Calculations on the gas-phase dissociative electron attachment e⁻ + HfCl(OH)2 → Hf(OH)2 + Cl⁻ with CCSD(T)//ωB97X-D3(BJ) (remark: not checked against measurements) yield a thermochemical threshold at 0 K of 1.45 eV.
With PBE0-D3(BJ)//ωB97X-D3(BJ), we obtain for the Cl⁻ + TeCl2⁺ ion-pair channel of gas-phase TeCl3 under electron impact (remark: not checked against measurements) a thermochemical threshold at 0 K of 6.96 eV.